Computed values

1. Au(O2)F [C2221]: r²SCAN+rVV10 shifted to the HSE06 gap theoretical E_onset − Eg 0.39 eV, threshold energy for direct absorption of 10 per micrometer 2.38 eV, direct-transition absorption coefficient α(589 nm) 0.00 per μm, η_max of an ideal 0.5 μm thick solar cell (direct transitions only) 13.6 %
2. LiPb2YTe4 [P2/m]: r²SCAN+rVV10 shifted to the HSE06 gap theoretical E_onset − Eg 0.53 eV, threshold energy for direct absorption of 10 per micrometer 2.34 eV, direct-transition absorption coefficient α(589 nm) 3.2 per μm, η_max of an ideal 0.5 μm thick solar cell (direct transitions only) 19.3 %
3. Ag2As2O7 [C2/m]: r²SCAN shifted to the HSE06 gap theoretical E_onset − Eg 0.13 eV, threshold energy for direct absorption of 10 per micrometer 2.24 eV, direct-transition absorption coefficient α(589 nm) 0.00 per μm, η_max of an ideal 0.5 μm thick solar cell (direct transitions only) 17.7 %
4. RbIrPoO6 [P312]: r²SCAN shifted to the HSE06 gap theoretical E_onset − Eg 0.08 eV, threshold energy for direct absorption of 10 per micrometer 0.91 eV, direct-transition absorption coefficient α(589 nm) 34 per μm, η_max of an ideal 0.5 μm thick solar cell (direct transitions only) 26.3 %